Within PBEsol ΔSCF on r2SCAN+rVV10 geometries, a C atom (in C8H12HfNO2; bonded to 3 H and N; one of 2 alike) of the adsorbed product of the step O-Hf(C5H5)(NMe2)2* + HCOOH → O-Hf(C5H5)(NMe2)(O2CH)* + HNMe2 (earlier: HfCp(NMe2)3 binds at O-H and loses NMe2 as HNMe2) on (101) surface of α-cristobalite SiO2 with a single-silanol density of 4.9 nm⁻² (surface coverage 0.61 nm⁻²) (remark: not checked against measurements; the product may have lower forms) is found to have a core-level C 1s binding-energy shift (relative to C bonded to 3 H and N in gaseous HfCp(NMe2)3) of 0.11 eV.